Q: What does r2SCAN+rVV10 give for ZnIn<sub>3</sub>Al<sub>3</sub>SnN<sub>8</sub> (P1, triclinic)?
A: The density ρ is 5.84 g/cm³, the energy above the lowest-energy combination of other phases is 19 meV atom⁻¹ and the cohesive energy (E<sub>coh</sub>) is 4.62 eV/atom.